Calculated properties

Sc3TiSn2N2 in P3m1 by MACE-MPA-0 (machine-learned potential) => C44 71.89 GPa, Poisson's ratio (Voigt–Reuss–Hill average) 0.228, polycrystalline longitudinal elastic wave velocity v_l 6.011 km s⁻¹, polycrystalline transverse sound velocity 3.570 km s⁻¹, Debye temperature (elastic) 462.7 K
NaAgPo in P4/nmm by PET-MAD-S 1.6 (machine-learned potential) => C44 8.20 GPa, Poisson's ratio (Voigt–Reuss–Hill average) 0.326
magnesium mercury zinc selenide (MgHg2Zn2Se5) in I-4m2 by PET-MAD-S 1.6 (machine-learned potential) => C44 27.56 GPa, Poisson's ratio (Voigt–Reuss–Hill average) 0.331, polycrystalline longitudinal elastic wave velocity v_l 3.607 km s⁻¹, polycrystalline transverse sound velocity 1.813 km s⁻¹, Debye temperature (elastic) 204.0 K
HgGeSe in P3m1 by GGA-PBEsol => C44 15.11 GPa, Poisson's ratio (Voigt–Reuss–Hill average) 0.310, polycrystalline longitudinal elastic wave velocity v_l 2.285 km s⁻¹, polycrystalline transverse sound velocity 1.199 km s⁻¹, Debye temperature (elastic) 139.3 K
ordered ZrS1.5Se0.5 in P-3m1 by MACE-MPA-0+D3(BJ) (machine-learned potential) => C44 7.89 GPa, Poisson's ratio (Voigt–Reuss–Hill average) 0.252
CaAl2Ge2O8 in P-3 by SevenNet-l3i5 (machine-learned potential) => C44 28.58 GPa, maximum phonon frequency at Γ (simulation cell) 1029 cm-1, Poisson's ratio (Voigt–Reuss–Hill average) 0.309, polycrystalline longitudinal elastic wave velocity v_l 6.439 km s⁻¹, polycrystalline transverse sound velocity 3.382 km s⁻¹, Debye temperature (elastic) 465.5 K
lithium gallium sulfide (LiGaS2) in I-42d by BEEF-vdW => C44 -9.91 GPa
copper ruthenium bromide (Cu2RuBr6) in R-3 by rVV10 => C44 7.21 GPa, largest local spin magnetic moment μ_spin 0.736 μB, Poisson's ratio (Voigt–Reuss–Hill average) 0.344
ordered ZnS0.8Se0.2 in R3m by MACE-MPA-0 (machine-learned potential) => C44 26.00 GPa, Poisson's ratio (Voigt–Reuss–Hill average) 0.305, polycrystalline longitudinal elastic wave velocity v_l 5.028 km s⁻¹, polycrystalline transverse sound velocity 2.662 km s⁻¹, Debye temperature (elastic) 321.7 K
BaCdOSe in P63mc by PET-OMAD-S+D3(BJ) (machine-learned potential) => C44 24.71 GPa, Poisson's ratio (Voigt–Reuss–Hill average) 0.323, polycrystalline longitudinal elastic wave velocity v_l 3.736 km s⁻¹, polycrystalline transverse sound velocity 1.912 km s⁻¹, Debye temperature (elastic) 221.4 K
W-Ta-Mo compound WTa2Mo6 in P-31m by PET-OMat-S (machine-learned potential) => C44 114.9 GPa, Poisson's ratio (Voigt–Reuss–Hill average) 0.317, polycrystalline longitudinal elastic wave velocity v_l 5.466 km s⁻¹, polycrystalline transverse sound velocity 2.830 km s⁻¹, Debye temperature (elastic) 372.0 K
zirconium molybdenum nitride (ZrMoN) in P31m by PET-OMat-S (machine-learned potential) => C44 102.4 GPa, Poisson's ratio (Voigt–Reuss–Hill average) 0.294, polycrystalline longitudinal elastic wave velocity v_l 6.666 km s⁻¹, polycrystalline transverse sound velocity 3.599 km s⁻¹, Debye temperature (elastic) 497.0 K
strontium silver antimonide (Sr2AgSb) in R-3m by PET-OMat-S (machine-learned potential) => C44 22.36 GPa, Poisson's ratio (Voigt–Reuss–Hill average) 0.240, polycrystalline longitudinal elastic wave velocity v_l 3.357 km s⁻¹, polycrystalline transverse sound velocity 1.964 km s⁻¹, Debye temperature (elastic) 204.6 K
gold lead arsenide (AuPbAs) in R3m by PET-MAD-S 1.6+D3(BJ) (machine-learned potential) => C44 4.45 GPa, Poisson's ratio (Voigt–Reuss–Hill average) 0.360
Ba-Ag-Ga compound BaAgGa3 in I4mm by PET-OMAD-S (machine-learned potential) => C44 32.94 GPa, Poisson's ratio (Voigt–Reuss–Hill average) 0.286, polycrystalline longitudinal elastic wave velocity v_l 3.630 km s⁻¹, polycrystalline transverse sound velocity 1.988 km s⁻¹, Debye temperature (elastic) 234.7 K
Ta-Ti compound Ta4Ti3 in P6/mmm by SevenNet-l3i5 (machine-learned potential) => C44 37.22 GPa, Poisson's ratio (Voigt–Reuss–Hill average) 0.410, polycrystalline longitudinal elastic wave velocity v_l 4.290 km s⁻¹, polycrystalline transverse sound velocity 1.673 km s⁻¹, Debye temperature (elastic) 216.5 K
MgY2SiO6 in R-3 by PET-OMat-S (machine-learned potential) => C44 68.38 GPa, Poisson's ratio (Voigt–Reuss–Hill average) 0.279, polycrystalline longitudinal elastic wave velocity v_l 7.168 km s⁻¹, polycrystalline transverse sound velocity 3.970 km s⁻¹, Debye temperature (elastic) 600.0 K
Mn-Co-Sn compound Mn3CoSn8 in P422 by MACE-MPA-0 (machine-learned potential) => C44 32.71 GPa, Poisson's ratio (Voigt–Reuss–Hill average) 0.242, polycrystalline longitudinal elastic wave velocity v_l 3.705 km s⁻¹, polycrystalline transverse sound velocity 2.160 km s⁻¹, Debye temperature (elastic) 262.8 K
BeGeN2 in I-42d by PET-OMat-S (machine-learned potential) => C44 183.9 GPa, Poisson's ratio (Voigt–Reuss–Hill average) 0.207, polycrystalline longitudinal elastic wave velocity v_l 8.805 km s⁻¹, polycrystalline transverse sound velocity 5.354 km s⁻¹, Debye temperature (elastic) 833.9 K
InAl4Sb3As2 in R3m by SevenNet-0 (machine-learned potential) => C44 17.72 GPa, Poisson's ratio (Voigt–Reuss–Hill average) 0.326, Vickers hardness predicted by an empirical model 2.945 GPa, polycrystalline longitudinal elastic wave velocity v_l 4.207 km s⁻¹, polycrystalline transverse sound velocity 2.136 km s⁻¹, Debye temperature (elastic) 232.9 K
W-Ru-Al compound W2Ru3Al3 in P-6m2 by PET-OMat-S (machine-learned potential) => C44 38.81 GPa, Poisson's ratio (Voigt–Reuss–Hill average) 0.372, polycrystalline longitudinal elastic wave velocity v_l 5.326 km s⁻¹, polycrystalline transverse sound velocity 2.403 km s⁻¹, Debye temperature (elastic) 329.5 K
Li2MgGa in Fm-3m by vdW-DF-cx => C44 43.58 GPa, Poisson's ratio (Voigt–Reuss–Hill average) 0.224
NiCoGe2Si2 in R3m by SevenNet-l3i5 (machine-learned potential) => C44 26.50 GPa, Poisson's ratio (Voigt–Reuss–Hill average) 0.406, polycrystalline longitudinal elastic wave velocity v_l 5.257 km s⁻¹, polycrystalline transverse sound velocity 2.088 km s⁻¹, Debye temperature (elastic) 292.0 K
Sc2Hf3N4 in P-3m1 by PET-OMAD-S (machine-learned potential) => C44 110.4 GPa, Poisson's ratio (Voigt–Reuss–Hill average) 0.239, polycrystalline longitudinal elastic wave velocity v_l 5.975 km s⁻¹, polycrystalline transverse sound velocity 3.501 km s⁻¹, Debye temperature (elastic) 497.9 K
AuCd2GaTe4 in I-42m by SevenNet-0 (machine-learned potential) => C44 13.26 GPa, Poisson's ratio (Voigt–Reuss–Hill average) 0.381, polycrystalline longitudinal elastic wave velocity v_l 2.862 km s⁻¹, polycrystalline transverse sound velocity 1.257 km s⁻¹, Debye temperature (elastic) 130.6 K
ZrGeTe in P4/nmm by PET-OMAD-S (machine-learned potential) => C44 66.24 GPa, Poisson's ratio (Voigt–Reuss–Hill average) 0.247, polycrystalline longitudinal elastic wave velocity v_l 4.726 km s⁻¹, polycrystalline transverse sound velocity 2.739 km s⁻¹, Debye temperature (elastic) 327.6 K
LaYCu2 in P4/mmm by PET-OMat-S (machine-learned potential) => C44 23.82 GPa, Poisson's ratio (Voigt–Reuss–Hill average) 0.326, polycrystalline longitudinal elastic wave velocity v_l 3.781 km s⁻¹, polycrystalline transverse sound velocity 1.921 km s⁻¹, Debye temperature (elastic) 226.8 K
Mg2Y2ZnAu3 in I4mm by PET-MAD-S 1.6 (machine-learned potential) => C44 32.39 GPa, Poisson's ratio (Voigt–Reuss–Hill average) 0.331, polycrystalline longitudinal elastic wave velocity v_l 3.442 km s⁻¹, polycrystalline transverse sound velocity 1.731 km s⁻¹, Debye temperature (elastic) 211.5 K
Au-Ga compound AuGa in P-6m2 by GGA-PBEsol => C44 48.38 GPa
silver vanadium telluride (Ag3VTe4) in P-43m by r²SCAN => C44 6.82 GPa, Poisson's ratio (Voigt–Reuss–Hill average) 0.317, polycrystalline longitudinal elastic wave velocity v_l 2.371 km s⁻¹, polycrystalline transverse sound velocity 1.227 km s⁻¹, Debye temperature (elastic) 127.8 K
Pt-Ag-Cu compound Pt3Ag2Cu in P-3m1 by EAM (force field) => C44 41.04 GPa, Poisson's ratio (Voigt–Reuss–Hill average) 0.367, polycrystalline longitudinal elastic wave velocity v_l 3.941 km s⁻¹, polycrystalline transverse sound velocity 1.808 km s⁻¹, Debye temperature (elastic) 248.2 K
Sc2Au2CuZnAl2 in P-4m2 by PET-MAD-S 1.6 (machine-learned potential) => C44 39.52 GPa, Poisson's ratio (Voigt–Reuss–Hill average) 0.368, polycrystalline longitudinal elastic wave velocity v_l 4.158 km s⁻¹, polycrystalline transverse sound velocity 1.903 km s⁻¹, Debye temperature (elastic) 250.5 K